Calculated properties

amorphous SiO2 with 4.1 OH per nm², reaction O-[C4H12NSi]* + Hf(MeCp)2Me(OMe) → O-Hf(MeCp)2(OMe)* + [C4H12NSi]Me (Hf(MeCp)2Me(OMe) = methoxo(methyl)bis(methylcyclopentadienyl)hafnium) at a full inhibitor layer of bis(dimethylamino)dimethylsilane (bound by SiMe2(NMe2)2 + H* → SiC4H12N* + C2H7N; 2.1 per nm²), 1.45 nm² cell, gas at 10 Pa; transition-state theory on HSE06-D3(BJ)//r2SCAN+rVV10 (remark: not checked against measurements; a higher saddle may lie on the way; an unconfirmed saddle; one patch of a glass that a learned potential made; the slab has a lower form; with estimated vibrations); log10 of the net rate per site in s⁻¹, ignoring competing reactions (150 °C) -26.9; log10 of the net rate per site in s⁻¹, ignoring competing reactions (250 °C) -22.2; log10 of the net rate per site in s⁻¹, ignoring competing reactions (350 °C) -18.9
V_O–H complex with a single H in a-InGaZnO4 (quenched at 3 K/ps), mean of the values at the individual sites; DD-PBE0 + transition-state theory with r2SCAN prefactors (remark: a learned potential made the glass; not checked against measurements; in r2SCAN it would probably ionise first at some sites); log10 of the lowest-barrier hop's rate per second (charge +1, H moves among the metals, at 100 °C) -10.0; log10 of the lowest-barrier hop's rate per second (charge +1, H moves among the metals, at 250 °C) -3.2; log10 of the lowest-barrier hop's rate per second (charge +1, H moves among the metals, at 400 °C) 0.5
amorphous 2:1:1 indium-gallium-zinc oxide, In atom (bonded to 6 O; 2.87 Å from the defect) at interstitial H (charge +1; as a hydroxyl; nearest metals In at 2.6 Å, Ga at 2.6 Å, In at 2.7 Å, Ga at 2.8 Å and In at 2.8 Å); LAK on r2SCAN geometries (remark: such values missed their lab check, which had only other elements; a learned potential made the glass); quadrupole coupling C_Q of ¹¹⁵In -363 MHz
free-standing (111) slab of cubic (Fm-3m) HfO2 with 5 cation layers, with 4 adsorbed H2O per face in a 44 Å² surface unit cell; r2SCAN+rVV10 (remark: not checked against measurements; the lowest empty level may be a vacuum state; the film left that phase as it relaxed, and what it became depends on the search; some molecules are loosely bound and turn easily; sensitive to the arrangement of H; the k-mesh can miss a band edge); electron affinity (face with the higher vacuum level) 0.59 eV; electron affinity (face with the lower vacuum level) 0.53 eV; calculated band gap (counting any surface states) 4.87 eV